Calculated properties

When the gas-phase reaction AlH2(Me-amd) → AlH + HMe-amd (HMe-amd: N,N'-dimethylacetamidine, Me-amd: N,N'-dimethylacetamidinate) is calculated with optB88-vdW//PBE0-D3(BJ) (remark: not checked against measurements), the reaction enthalpy Δ_rH at T = 298 K is 302.0 kJ mol⁻¹.
We ran r²SCAN+rVV10 on a structurally rearranged, initially clean (001) face of monoclinic HfO₂ that has adsorbed 2.8 HCl molecules per square nanometer (1.05 nm² cell) (remark: from a provisional projection) and found that its avg. ICOHP (Hf–O back bonds, intact), before modification, surface Hf binding 1 added Cl is -5.34 eV and its mean ICOHP of the intact Hf–O back bonds after modification, for surface Hf bonded to 1 added Cl is -4.82 eV.
We ran LAK on r²SCAN geometries on an In atom (bonded to 5 O; 3.84 Å from the defect) at an O vacancy (charge 0; the missing O was bonded to 2 In and 2 Zn; nearest metals In at 1.7 Å, Zn at 2.3 Å, In at 2.5 Å, Zn at 2.6 Å and Zn at 3.1 Å) in amorphous InZnO_x (In/Zn = 1/3) (remark: such values missed their lab check, which had only other elements; a learned potential made the glass; it may ionize in a larger cell; includes a lasting rearrangement of the glass) and found that its C_Q (e²qQ/h) of ¹¹⁵In is 227 MHz.
When the gas-phase ion-pair formation e⁻ + Zn(NMe2) → Zn⁺ + NMe2⁻ + e⁻ is calculated with CCSD(T)//ωB97X-D3(BJ) (remark: not checked against measurements), the thermodynamic threshold (T = 0 K) is 9.39 eV.